Computed values

[learned potential, on a structure that it relaxed and DFT didn't] Heusler Co2ZrSn [Fm-3m], (110) surface, slab: large: E_ads(H) from an ML potential on its own relaxed geometry without DFT relaxation = -0.91 eV, E_ads(Cl) from an ML potential on its own relaxed geometry without DFT relaxation = -2.44 eV, MLIP-predicted adsorption energy difference (H minus Cl) at the MLIP-optimized geometry without DFT reoptimization = 1.54 eV
[r²SCAN] LaPd3Si2 [C2/m]: formation enthalpy = -0.90 eV/atom
[DD-r2SCANH with spin-orbit coupling] ZrSi2O6 [C2/c]: computed VBM–CBM gap = 8.80 eV
[r²SCAN] La (lanthanum) [Im-3m]: formation enthalpy = 0.10 eV/atom